Computed values

Ba5SiO4Cl6 (space group C2/c); r²SCAN+rVV10; bulk modulus 40 GPa
Y3Fe4Ni2Ge3Si3 (space group Imm2), double counting: fixed, kelvin: 600; PBEsol+DMFT at 600 K with a fixed double counting, paramagnetic; energy gap from paramagnetic DMFT 0.0 eV; correlation-induced mass enhancement calculated with DMFT 1.6; coefficient of the T-linear electronic heat capacity per formula unit in DMFT 39.5 mJ/(mol K²); largest long-lived local moment of the paramagnet along a single axis from dynamical mean-field theory 0.8 μ_B; largest DMFT instantaneous local moment m_inst along the spin quantisation axis 1.92 μ_B
BaCd2Sb2 (space group P-3m1); DFT-r2SCAN; heat of formation -0.70 eV atom⁻¹
Sr3N2 (space group Immm); DFT-r2SCAN; heat of formation -0.59 eV atom⁻¹; vs measured: Sr3N2 (phase not stated): formation enthalpy -93.5 kcal/mol, or -0.811 eV/atom (298 K)
Na2CdO2 (space group Iba2); DFT-r2SCAN; heat of formation -1.30 eV atom⁻¹
Fe2Ir2Al (space group I4/mmm); DFT-PBE; crystal density 13.00 g/cc; energy above the convex hull of competing phases 35 meV per atom; cohesion energy 5.96 eV atom⁻¹; N(EF) 0.68 per eV per atom
CoO (space group C2/m); r²SCAN+U+rVV10; largest site-resolved magnetic moment 2.50 μ_B; net magnetization 0.00 T; energy advantage of parallel spin alignment over the best alternative arrangement -76.1 meV per magnetic atom; vs measured: CoO (NaCl type, Fm-3m): ordered moment 3.8 μB (for Co, extrapolated to 0 K)
RbTi(CO3)2 (space group P63/mmc); r²SCAN+rVV10; bulk modulus 61 GPa
Ti3CrC4 (space group Pm-3m), no spin; DFT-r2SCAN; volume 9.7 Å³/atom
Na2CdSe2 (space group P2/m); r²SCAN+rVV10; crystal density 4.23 g/cc; energy above the convex hull of competing phases 5 meV per atom; cohesion energy 2.87 eV atom⁻¹
KSr2BiTe4 (space group P4/mmm); DFT-r2SCAN; volume 36.6 Å³/atom
KTi2F7 (space group Amm2); r²SCAN+U; volume 12.3 Å³/atom
Ac2NiMnO6 (space group R-3), transition: Curie; PBE+U linear response, Monte Carlo; Curie point from linear-response theory 383 K
BaMn2Sb2 (space group I4/mmm); DFT-r2SCAN; heat of formation -0.75 eV atom⁻¹
NiAs2O6 (space group P-31m); DFT-r2SCAN; crystal density 5.79 g/cc; energy above the convex hull of competing phases -57 meV per atom; cohesion energy 4.36 eV atom⁻¹
Tb2IrAl4Si2 (space group I4/mmm); DFT-PBE; heat of formation -0.74 eV atom⁻¹
Cr3Te4 (space group R-3m); r²SCAN+rVV10 (remark: the magnetic order is undecided); net magnetic moment μ 1.43 μB per atom; vs measured: Cr3Te4 (monoclinic, C2/m): saturation moment per atom 0.986 μB
perovskite NaMnF3; r²SCAN+U+rVV10; crystal density 3.60 g/cc; energy above the convex hull of competing phases -8 meV per atom; vs measured: density 3.508 g/cm³ (X-ray density)
KMn4O8 (space group C2/m); r²SCAN+U; computed VBM–CBM gap 0.66 eV
SrB2C4 (space group Cmcm); DFT-r2SCAN; volume 12.3 Å³/atom
U2Os2C (space group Pmmm); DFT-r2SCAN; net magnetic moment μ 0.00 μB per atom
Sr2CrOsO6 (space group P4/mcc); r²SCANh; computed minimum direct band gap 2.03 eV; crystal density 7.20 g/cc
Na2PtBr6 (space group P-31m); DFT-HSE06; computed VBM–CBM gap 2.14 eV
TiMoCN (space group R3m); DFT-r2SCAN; bulk modulus 309 GPa